Mn at the symmetric (10-12)[1-210] tilt GB in Ru (hcp), substitutional solute on the Ru site, 2.92 atoms nm⁻²
functional: LDA + Landauer transport
remark: the same calculation in r2SCAN missed its lab check on pure metals' clean boundaries; what a magnetic solute adds depends strongly on the functional; the functionals differ on the solute's moment; may not be converged; its magnetic state is unsure
impurity-induced excess boundary resistance (resistance × area): -0.025 fΩ m²
resistance–area product (RA): 0.514 fΩ m²
average probability of electron reflection: 47.1 %
area-normalized Landauer conductance: 0.9179 ×10¹⁵ S/m²

Cl substituting for Si at the Σ5 (310)[001] symmetric tilt grain boundary in fluorite CoSi2, with 1.12 solute atoms per square nanometre
functional: PBEsol + Landauer transport
remark: the same calculation in r2SCAN missed its lab check on pure metals' clean boundaries; a lower structure may exist; may not be converged
impurity-induced excess boundary resistance (resistance × area): 0.37 fΩ m²
resistance–area product (RA): 2.60 fΩ m²
average probability of electron reflection: 67.8 %
area-normalized Landauer conductance: 0.2606 ×10¹⁵ S/m²

Co substituting for Ni at the Σ3 (112)[1-10] symmetric tilt grain boundary in CsCl-type NiAl, 4.98 solute atoms per nm²
functional: r²SCAN + Landauer transport
remark: this method missed its lab check on pure metals' clean boundaries; the solute hardly binds there; the solute's site lies off the boundary plane; what a magnetic solute adds depends strongly on the functional; the functionals differ on the solute's moment; may not be converged
impurity-induced excess boundary resistance (resistance × area): 0.299 fΩ m²
resistance–area product (RA): 0.590 fΩ m²
average probability of electron reflection: 38.2 %
area-normalized Landauer conductance: 0.6474 ×10¹⁵ S/m²

H at the Σ9 (221)[1-10] symmetric tilt grain boundary in fcc Rh, interstitial, 2.31 solute atoms per nm²
functional: LAK + Landauer transport
remark: the same calculation in r2SCAN missed its lab check on pure metals' clean boundaries; may not be converged
impurity-induced excess boundary resistance (resistance × area): 0.003 fΩ m²
resistance–area product (RA): 0.400 fΩ m²
average probability of electron reflection: 47.6 %
area-normalized Landauer conductance: 1.191 ×10¹⁵ S/m²

substitutional Zn (Ni site) at the (110) twin boundary of NiSi in the MnP structure, with 2.94 solute atoms per square nanometre
functional: r²SCAN + Landauer transport
remark: this method missed its lab check on pure metals' clean boundaries; the solute changed the boundary's structure; may not be converged
impurity-induced excess boundary resistance (resistance × area): -0.010 fΩ m²
resistance–area product (RA): 1.16 fΩ m²
average probability of electron reflection: 41.3 %
area-normalized Landauer conductance: 0.3549 ×10¹⁵ S/m²

Al at the Σ3 (112) symmetric tilt boundary with a [1-10] tilt axis in fcc copper, substitutional solute on the Cu site, 1.6 atoms nm⁻²
functional: r²SCAN + Landauer transport
remark: this method missed its lab check on pure metals' clean boundaries; may not be converged
impurity-induced excess boundary resistance (resistance × area): 0.029 fΩ m²
resistance–area product (RA): 0.134 fΩ m²
average probability of electron reflection: 13.1 %
area-normalized Landauer conductance: 0.9792 ×10¹⁵ S/m²

tin at a Σ3 (110) twist grain boundary in body-centered cubic molybdenum, substitutional solute on the Mo site, 2.37 atoms nm⁻²
functional: LAK + Landauer transport
remark: the same calculation in r2SCAN missed its lab check on pure metals' clean boundaries; may not be converged
impurity-induced excess boundary resistance (resistance × area): 0.295 fΩ m²
resistance–area product (RA): 1.09 fΩ m²
average probability of electron reflection: 54.7 %
area-normalized Landauer conductance: 0.5035 ×10¹⁵ S/m²

C54 TiSi2 (113) twin boundary with interstitial hydrogen, solute density 1.4 per nm², axis labels chosen so that a < b < c
functional: r²SCAN + Landauer transport
remark: this method missed its lab check on pure metals' clean boundaries; may not be converged
impurity-induced excess boundary resistance (resistance × area): 0.060 fΩ m²
resistance–area product (RA): 1.74 fΩ m²
average probability of electron reflection: 51.1 %
area-normalized Landauer conductance: 0.2942 ×10¹⁵ S/m²